First-principles data

When a surface O atom (bonded to H and Si, and to Ga of the adsorbate; 0.1 Å above the adsorbate-free surface's top heavy atom) beside intact adsorbed GaMe2(OiPr) on (101) face of alpha-cristobalite SiO2 carrying 4.9 hydroxyls per square nanometre as single silanols (θ = 0.61 nm⁻²) is calculated with r2SCAN ΔSCF on r2SCAN+rVV10 geometries (remark: its lab check passed, but had no case like this), the BE(O 1s) relative to E_vac of the surface prior to adsorption (single-line experimental calibration) is 539.44 eV, the O 1s core-level shift with respect to the substrate line is 1.47 eV, the O 1s CLS in the initial-state approximation, relative to the substrate peak is 1.28 eV and the O 1s final-state shift vs. the substrate line is 0.19 eV.
We ran PBEsol ΔSCF on r2SCAN+rVV10 geometries on a surface O atom (bonded to 3 Hf; 3.9 Å below the adsorbate-free surface's top heavy atom) beside intact adsorbed Ta(NMe2)5 on amorphous HfO2 bearing 6.7 OH groups per square nanometer (θ = 0.84 nm⁻²) (remark: its lab check passed, but had no case like this; one small patch, and a learned potential made the glass; a bond of the surface opens) and found that its BE(O 1s) relative to E_vac of the surface prior to adsorption (single-line experimental calibration) is 534.39 eV and its O 1s core-level shift with respect to the substrate line is -0.12 eV.
When a surface O atom (bonded to 2 Zr, and to S of the adsorbate; 0.2 Å above the adsorbate-free surface's top heavy atom) beside reacted SOCl2 (split into ClOS (on O and Zr) and Cl (on Zr)) on pristine (-111) facet of m-ZrO2 (θ = 0.75 nm⁻²) is calculated with PBEsol ΔSCF on r2SCAN+rVV10 geometries (remark: its lab check passed, but had no case like this; other products may be lower), the BE(O 1s) relative to E_vac of the surface prior to adsorption (single-line experimental calibration) is 537.75 eV and the O 1s core-level shift with respect to the substrate line is 2.41 eV.
We ran HSE06 ΔSCF on r2SCAN+rVV10 geometries on a surface O atom (bonded to 2 Zn, and to Sn of the adsorbate; 0.2 Å above the adsorbate-free surface's top heavy atom) beside the adsorbed product of the step O-H* + Sn(iPr)(NMe2)3 → O-Sn(iPr)(NMe2)2* + HNMe2 on ZnO(0001) (wurtzite, hydroxylated, 5.6 bridging OH/nm²) (θ = 0.92 nm⁻²) (remark: its lab check passed, but had no case like this; the slab has an unscreened polarization field; the slab's own field lowers the top's lines by roughly 0.2 eV against the substrate's; the product may have lower forms) and found that its BE(O 1s) relative to E_vac of the surface prior to adsorption (single-line experimental calibration) is 532.17 eV and its O 1s core-level shift with respect to the substrate line is -0.94 eV.
We ran PBEsol ΔSCF on r2SCAN+rVV10 geometries on a surface O atom (bonded to 5 La; 3.3 Å below the adsorbate-free surface's top heavy atom) beside reacted XeF2 (split into Xe (with no bond to the surface) and 2 × F (on La)) on hydroxylated (0001) slab of hexagonal La2O3 (OH coverage: 10.0 nm⁻²) (θ = 0.83 nm⁻²) (remark: its lab check passed, but had no case like this; one of several forms of this termination; the surface is metastable, as it has a lower form; other products may be lower; a little less sure, as it converged slowly) and found that its BE(O 1s) relative to E_vac of the surface prior to adsorption (single-line experimental calibration) is 532.06 eV.
We ran r2SCAN ΔSCF on r2SCAN+rVV10 geometries on a surface O atom (bonded to 3 Al; 3.7 Å below the adsorbate-free surface's top heavy atom) beside intact adsorbed GaEt3 on amorphous Al2O3 with a surface fluorine density of 7.2 nm⁻² (θ = 0.90 nm⁻²) (remark: its lab check passed, but had no case like this; one small patch, and a learned potential made the glass; the surface is metastable, as it has a lower form; a bond of the surface opens) and found that its BE(O 1s) relative to E_vac of the surface prior to adsorption (single-line experimental calibration) is 537.49 eV, its O 1s core-level shift with respect to the substrate line is -0.23 eV, its O 1s CLS in the initial-state approximation, relative to the substrate peak is -0.32 eV and its O 1s final-state shift vs. the substrate line is 0.09 eV.